Calculations on RbGdP2Se6 (P21) with r²SCAN+rVV10 yield a mean spins with what they induce (Gd) of 7 μB. Calculations on Sr2MgPtO6 (R-3) with r2SCAN meta-GGA yield a mean spins with what they induce (Pt) of 1.98 μB.